Ag2GeTe3 [No. 36] by SevenNet-0 (machine-learned potential) (remark: without LO-TO splitting) -> highest-frequency Γ mode without LO–TO splitting 212 cm⁻¹
CdPb3SSe3 [No. 38], Amm2 ordering by PBEsol -> onset energy of strong light absorption (abs. coeff. 10/μm) 1.435 eV, reflectivity R(λ = 589 nm) 52.34 %, index of refraction at 589 nm 5.335, optical extinction coefficient at a wavelength of 589 nm 2.155, index of refraction at 193 nm 1.229, optical extinction coefficient at a wavelength of 193 nm 1.563
Mg2CdZn2Se5 [No. 119] by HSE06 -> calculated energy gap 2.57 eV
MoPtCo [No. 11] by MACE-MPA-0 (machine-learned potential) (remark: without LO-TO splitting) -> highest-frequency Γ mode without LO–TO splitting 197 cm⁻¹